When a surface Mo atom (bonded to H, O and 10 Mo, and to O of the adsorbate; 1.1 Å below the adsorbate-free surface's top heavy atom) beside reacted CF3COOH (split into C2F3O2 (on Mo) and H (on Mo)) on Mo(110) slab with a p(2×1) array of O adatoms in threefold-coordinated hollows (½ monolayer) (coverage 0.89 per nm²) is calculated with PBEsol ΔSCF on r2SCAN+rVV10 geometries (remark: its lab check passed, but had no case like this; other products may be lower), the E<sub>B</sub>(Mo 3d5/2) (E<sub>F</sub> = 0, calibrated to one experimental line) is 228.17 eV and the molybdenum 3d5/2 core-electron binding energy shift (ΔCEBE) from the same level in the substrate is 0.27 eV.